DFT results

Task: estimate the r²SCAN result for neutral v(Ca) in tetragonal GaZn₃Pt₄Ca₂ in P4̄m2 (30-site supercell).
Answer: mean outward shift of the defect site's first shell of neighbours -0.015 Å and largest shift of a host atom 0.113 Å

Q: What does LDA give for L12 Rh₃V(111) (8.7 Å thick layer) (remark: doubtful: it includes the strain energy of another functional's geometry)?
A: The surface energy is 2.68 J/m2.

Q: What does PBEsol give for Cu(Si) in tetragonal Ni₂TbSi₂ in I4/mmm (on 1 of 10 sublattice sites)?
A: The lattice constant a is 3.909 Å, the lattice constant c is 9.485 Å, the mean distance from the doped site to its 5 nearest neighbours is 2.377 Å and the change in volume per atom is 0.239 %.

Task: estimate the r²SCAN result for tetragonal Zn₄Ag in I4/mmm.
Answer: density of states within about 0.2 eV of the Fermi level 0.244 states/eV per atom

Q: What does HSE06 give for orthorhombic Li₂NaAsO₄(110) in Pmn2₁ (8.4 Å thick layer)?
A: The ionization energy is 6.61 eV.

Task: estimate the r²SCAN result for W(Mo) in cubic Al₁₂Mo in Im3̄ (on 1 of 4 sublattice sites).
Answer: lattice constant a 7.536 Å, mean distance from the doped site to its 12 nearest neighbours 2.711 Å and change in volume per atom 0.043 %

Q: What does PBEsol give for neutral Ni(Co) (site 3 of 4) in tetragonal NiCo₇Fe₈ in I4/mmm (relative to the pure elements, supercell of 32 atoms)?
A: The defect formation energy is 0.27 eV.

Task: estimate the PBEsol result for Ti substituting for V in V2AlC MAX phase in P63/mmc (1 in 16).
Answer: substitution energy -0.35 eV

Q: What does HISS give for trigonal Cu₂AgSrSb₂(101̄0) in P3̄m1 (3.8 Å thick layer)?
A: The computed band gap is 0.00 eV.

Q: What does HISS give for monoclinic Sn₃VSSe₇ in Pm?
A: The net moment is 0.08 μB/atom.

Q: What does r2SCAN-L give for W2S3Te in C2/m (remark: doubtful: it includes the strain energy of another functional's geometry)?
A: The energy of formation is -0.67 eV/atom.

Task: estimate the mBEEF result for Ca2Pd2Cu in Immm (remark: doubtful: it includes the strain energy of another functional's geometry).
Answer: energy of formation -0.62 eV/atom

Q: What does PBEsol give for monoclinic Si₅CGe₄(010) in Cm (3.7 Å thick layer)?
A: The ionization energy is 5.14 eV.

Task: estimate the SCAN+rVV10 result for Si substituting for Ge in wurtzite-stannite Cu2ZnGeS4 in Pmn21 (1 in 4).
Answer: computed widest gap near the Fermi level 0.964 eV and computed gap between filled and empty levels 0.964 eV
As measured, undoped Cu2ZnGeS4 (orthorhombic, Pmn21) has a band gap of 2.1 eV.

Task: estimate the HSE06 result for a neutral Ni vacancy (site 2 of 3) in Sr2Ni4SnSb3 in P-4m2 (30-atom cell, from the pure elements) (remark: doubtful: it includes the strain energy of another functional's geometry).
Answer: defect formation energy 0.54 eV

Q: What does r²SCAN give for Hf substituting for Pb in pyrite-type PbO2 in Pa-3 (1 in 8)?
A: The lattice constant a is 5.338 Å and the change in volume per atom is -1.578 %.